Simulation summary

We ran WC on Cd1 Se4 Te2 Zn5 (space group P31m) (remark: doubtful: it includes the strain energy of another functional's geometry) and found that its formation energy is -0.56 eV per atom.
We ran DFT-LDA on As1 Sc1 Te1 (space group Pnma) (remark: doubtful: it includes the strain energy of another functional's geometry) and found that its formation energy is -1.08 eV per atom.
We ran DFT (PBEsol) on a (0001) thin film of Au1 Cu2 Sn4 (about 9 Å thick (on the ordered crystal's own axes)) and found that its E$_{vac}$ − E$_F$ is 4.36 eV.
When Ba2 In4 Ir1 Pd1 (space group Amm2) is calculated with DFT (PBEsol), the N(E) within ~0.2 eV of E$_F$ is 0.425 states/eV per atom, the arithmetic mean of the Voigt and Reuss shear moduli is 24.98 GPa, the VRH Young's modulus is 64.28 GPa, the VRH Poisson's ratio is 0.287, the longitudinal sound velocity v$_l$ (polycrystalline) is 3.145 km s⁻¹ and the polycrystalline shear wave velocity is 1.720 km s⁻¹.
We ran r²SCAN+D3(BJ) on substitutional Cl on the O site (Cl$_{O}$) (site 4 of 4) in O8 Ti3 V1 (space group P2/m) (1 in 32) and found that its cell spin magnetic moment is 5 μ_B and its highest spin moment of any atom is 1.515 μ_B.
We ran hybrid DFT (HSE06) on C1 Ge5 Si6 (space group Pm) and found that its N(E) within ~0.4 eV of E$_F$ is 0.033 states/eV per atom.
We ran AM05 on Cu1 Pd2 Sn1 (space group P4/mmm) and found that its N(E) within ~0.4 eV of E$_F$ is 0.413 states/eV per atom.
We ran DFT (r2SCAN) on a neutral Rb vacancy (site 1 of 3) in CsRb3Cd2Sn2 (space group Pm) (32-atom cell) (remark: doubtful: the moment doesn't fit the electron count, so bands are partly filled on this k-mesh) and found that its theoretical widest band gap in the vicinity of the Fermi level is 0.321 eV and its theoretical E$_{LUMO}$ − E$_{HOMO}$ is 0.000 eV.
We ran rMS-RPBEl on a neutral As vacancy in CaPtAs (space group P-6m2) (24-atom cell, from the pure elements) (remark: doubtful: it includes the strain energy of another functional's geometry) and found that its defect formation enthalpy ΔH$_f$ is 2.90 eV.
When a neutral vacant Te site (Va$_{Te}$) in a sheet of ordered MoSe$_{1.5}$Te$_{0.5}$ (36-atom cell) is calculated with r²SCAN+D3(BJ)-ATM, the theoretical widest band gap in the vicinity of the Fermi level is 1.051 eV and the theoretical E$_{LUMO}$ − E$_{HOMO}$ is 1.051 eV.
When B2 Fe1 O4 (space group C2/c) is calculated with r²SCAN+rVV10 (remark: not the ground state), the highest spin moment of any atom is 3.616 μ_B.
We ran r²SCAN+SOC on the (010) surface of Ti3InN (space group C2/m) (8.3 Å film) and found that its E$_{vac}$ − E$_F$ is 3.81 eV.
We ran r²SCAN+rVV10 on a neutral native Mo interstitial (Mo$_{i}$) in Mn1 Mo6 Te6 (space group C2/m) (26-atom cell) (remark: not the ground state; doubtful) and found that its N(E) within ~0.4 eV of E$_F$ is 0.323 states/eV per atom, its spin polarization near the Fermi level is 19.24 %, its cell spin magnetic moment is 5.883 μ_B and its highest spin moment of any atom is 4.105 μ_B.
We ran hybrid DFT (HSE06) on a neutral native F interstitial (F$_{i}$) in F6 Ge1 Sr1 (space group R$\bar{3}$) (32-atom cell, from the pure elements) (remark: doubtful: it includes the strain energy of another functional's geometry) and found that its defect formation enthalpy ΔH$_f$ is 0.87 eV.
We ran DFT (r2SCAN) on the (110) surface of CaYIr (space group F-43m) (21.4 Å film) and found that its surface energy σ is 0.97 J m⁻².
When a (100) thin film of Al2 Ba3 Ge1 Si1 (about 11 Å thick (on the ordered crystal's own axes), with Mg for the outermost Al) is calculated with DFT (PBEsol), the N(E) within ~0.2 eV of E$_F$ is 0.748 states/eV per atom.
We ran DFT (r2SCAN) on a (100)-oriented surface of Ag2 Au1 S4 V1 (space group I$\bar{4}$2m) (5.5 Å film) and found that its valence band maximum below the vacuum level is 6.06 eV.
We ran r²SCAN+rVV10 on a (010)-oriented surface of Au2 I4 Rb1 Tl1 (space group I222) (4.3 Å film) and found that its theoretical lowest direct bandgap is 3.239 eV.
When substitutional Ga on the Ge site (Ga$_{Ge}$) (next to 2 Ge and 2 Sn) in C1 Ge4 Sn1 (space group I$\bar{4}$m2) (1 in 20) is calculated with r²SCAN+D3(BJ), the N(E) within ~0.4 eV of E$_F$ is 0.135 states/eV per atom.
When Cu4 In4 S1 Se7 (space group Imm2) is calculated with DFT (r2SCAN) (remark: doubtful: the gap is so narrow that the bands may be crossed or inverted), the theoretical bandgap energy is 0.04 eV.
We ran DFT-LDA on a neutral H interstitial defect (H$_{i}$) in Hf6 Ni1 Se2 (space group P31m) (27-atom cell) and found that its N(E) within ~0.4 eV of E$_F$ is 0.614 states/eV per atom.
When substitutional Mg on the Co site (Mg$_{Co}$) in marcasite-type CoSe$_2$ (1 in 8) is calculated with optPBE-vdW, the N(E) within ~0.4 eV of E$_F$ is 0.658 states/eV per atom.
We ran WC on a (001)-oriented surface of Ba1 Sc1 Te3 (space group C2/m) (8.1 Å film) and found that its EA is 4.13 eV.
When a (010)-oriented surface of Bi1 Sc1 Se3 (space group P2$_1$/m) (3.9 Å film) is calculated with DFT (PBEsol), the theoretical bandgap energy is 1.77 eV.